Simulation summary

At the DFT (r2SCAN) level, HfNiSi [Pnma, orthorhombic] shows a magnetic moment of 0.00 μB per atom.
At the DFT (r2SCAN) level, ordered Sn0.25Ge0.5Si0.25 [Cmcm, orthorhombic] shows a magnetic moment of 0.00 μB per atom.
At the r²SCAN+U+rVV10 level, Ni(BF4)F [Pnma, orthorhombic] shows a magnetic moment of 0.00 μB per atom.
According to DFT (r2SCAN), HfTaNbC3 [Imm2, orthorhombic] has a magnetic moment of 0.00 μB per atom.
According to r²SCAN+rVV10, LaZnSbO [P4/nmm, tetragonal] has a magnetic moment of 0.00 μB per atom.
According to hybrid DFT (HSE06), Sr2CaONF [Pnma, orthorhombic] has a magnetic moment of 0.00 μB per atom.
According to revTPSS, NbNi2 [Immm, orthorhombic] has a magnetic moment of 0.00 μB per atom.
According to DFT (r2SCAN), La3Ga3Al2HfO14 [P321] has a magnetic moment of 0.00 μB per atom.
At the DFT (r2SCAN) level, Ca3GaO [Pm-3m] shows a magnetic moment of 0.00 μB per atom.
According to DFT (r2SCAN), AcCoSi [P213, cubic] has a magnetic moment of 0.00 μB per atom.
At the DFT (r2SCAN) level, BaIrTe3 [Pnma, orthorhombic] shows a magnetic moment of 0.00 μB per atom.
At the DFT (r2SCAN) level, Mg63Zn8GeN48 [Cm, monoclinic] shows a magnetic moment of 0.00 μB per atom.
At the DFT (r2SCAN) level, CsTi30Ga9C18O6 [P-62m, hexagonal] shows a magnetic moment of 0.00 μB per atom.
According to DFT (r2SCAN), TbSnGe [Cmcm, orthorhombic] (remark: 4f moments left out) has a magnetic moment of 0.00 μB per atom.
At the DFT (r2SCAN) level, CaLaGe3 [Cmcm, orthorhombic] shows a magnetic moment of 0.00 μB per atom.
At the r²SCAN+rVV10 level, HfZnAs2 [I-42d] shows a magnetic moment of 0.00 μB per atom.
According to DFT (r2SCAN), CrV3O9 [C2/c, monoclinic] has a magnetic moment of 0.00 μB per atom.
At the DFT (r2SCAN) level, LiTi2N3 [Fddd, orthorhombic] shows a magnetic moment of 0.00 μB per atom.
According to DFT (r2SCAN), Y4Ni11In20 [C2/m] has a magnetic moment of 0.00 μB per atom.
At the DFT (r2SCAN) level, CsSm2AgSe4 [Cmcm, orthorhombic] (remark: 4f moments left out) shows a magnetic moment of 0.00 μB per atom.
According to DFT (r2SCAN), YHf3N4 [P63/mmc, hexagonal] has a magnetic moment of 0.00 μB per atom.
According to DFT (r2SCAN), Y7H2O7F5 [P-1, triclinic] has a magnetic moment of 0.00 μB per atom.
According to hybrid DFT (HSE06), MgCrO4 [Cmcm] has a magnetic moment of 0.00 μB per atom.
At the DFT (r2SCAN) level, Sc6(CN2)3N4 [C2/m] shows a magnetic moment of 0.00 μB per atom.
At the DFT (r2SCAN) level, LiGaTe2 [Pna21] shows a magnetic moment of 0.00 μB per atom.
At the DFT (r2SCAN) level, Ti2AuC [P4/nmm, tetragonal] shows a magnetic moment of 0.00 μB per atom.
At the DFT (PBEsol) level, Pt11Ge6 [P-4m2, tetragonal] shows a magnetic moment of 0.00 μB per atom.
According to DFT (r2SCAN), HfMnCo4 [F-43m, cubic] has a magnetic moment of 1.58 μB per atom.
According to DFT (r2SCAN), Ti2V2Au6N3 [R-3m, rhombohedral] has a magnetic moment of 0.00 μB per atom.
According to DFT (r2SCAN), Mn2FeOs5 [Amm2, orthorhombic] has a magnetic moment of 0.15 μB per atom.
At the DFT (r2SCAN) level, Sc3Mg8Al [P-3m1, trigonal] (remark: the magnetic order is undecided) shows a magnetic moment of 0.13 μB per atom.
According to DFT (r2SCAN), Sc3MgCu4 [Im-3m, cubic] has a magnetic moment of 0.00 μB per atom.